DFT results

A cobalt-for-iron substitution in FeUSi (Pnma) (sublattice concentration 1/8) was studied in LDA (remark: doubtful: it includes the strain energy of another functional's geometry), where its substitution energy equals -0.03 eV. V2Ti2O7 (P-1) was studied in PBEsol, where its shear modulus (Hill average) equals 50.52 GPa, its Young's modulus (Hill average) equals 133.9 GPa, its largest spin moment on one atom equals 1.362 μB, its Poisson's ratio (Hill average) equals 0.325, its longitudinal speed of sound in a polycrystal equals 6.997 km/s and its transverse speed of sound in a polycrystal equals 3.559 km/s. Within PET-MAD-S 1.6 (machine-learned potential), the (100) face of Cd₅S₄Se (I-4) (film 18.6 angstroms in thickness) is found to have a surface energy of 0.77 J/m2. Within HSE06, CoHf₄P (P4/mcc) is found to have a calculated band gap of 0.00 eV. BiSr₃O₆ (R-3) was studied in PBEsol, where its density of states within about 0.4 eV of the Fermi level equals 1.068 states/eV per atom, its shear modulus (Hill average) equals 34.86 GPa, its Young's modulus (Hill average) equals 91.26 GPa, its elastic constant C11 equals 151.5 GPa, its elastic constant C12 equals 74.80 GPa and its elastic constant C13 equals 44.66 GPa. Within r2SCAN+D3(BJ)-ATM, MgZn6O7 (R3m) is found to have a mean electronic relative permittivity of 4.143 and a long-wavelength refractive index (mean over directions) of 2.035. The (110) surface of orthorhombic PtSi (Pnma) (6.1 Å film) was studied in r2SCAN+SOC, where its density of states within about 0.2 eV of the Fermi level equals 0.359 states/eV per atom. Within LDA (VWN), a film with its surfaces parallel to the (001) planes of Tm (about 8 Å thick, with lanthanum in place of the outermost thulium) is found to have a largest spin moment on one atom of 1.293 μB. Within r²SCAN, a tungsten-for-bismuth substitution (site 2 of 2) in monoclinic BiBaO₃ (C2/m) (sublattice concentration 1/6) is found to have a lattice constant a of 10.60 Å, a lattice constant b of 6.153 Å, a lattice constant c of 6.220 Å, a mean distance from the doped site to its 6 nearest neighbours of 1.936 Å and a change in volume per atom of -0.259 %. V4Pd4Ag3Au (C2) was studied in WC (remark: doubtful: the run may have ended in a false, metastable or unconverged electronic or spin state), where its largest spin moment on one atom equals 0.002 μB. The (11-20) face of PdCsO₆I (P312) (film 7.7 angstroms in thickness) was studied in HSE06, where its electron affinity equals 5.18 eV. A neutral tellurium vacancy defect (site 2 of 4) in Sb₆S₂Te₇ (P-1) (30-atom cell, μi = μi(pure element)) was studied in SCAN+rVV10 (remark: doubtful: it includes the strain energy of another functional's geometry), where its defect formation energy equals 1.38 eV. Within r²SCAN, a lead-for-rhodium substitution in RhCa₂ (Fm-3m) (sublattice concentration 1/16) is found to have a density of states within about 0.4 eV of the Fermi level of 0.534 states/eV per atom. Within PBEsol, a (010) film of Au4AgSn (about 13 Å thick (on the ordered crystal's own axes), with In for the outermost Au) is found to have a mean distance to the nearest neighbour of 2.891 Å, a height between the outermost atoms of 12.53 Å and a distance from a replaced site to the nearest atom of the rest of the film of 3.060 Å. Within LDA, a nanosheet of Sn₅Mg₃O₈ (Cmm2) (2L) is found to have a calculated smallest direct gap of 1.326 eV. VTa₂N₃ (R32) was studied in LAK, where its volume equals 10.4 Å³/atom.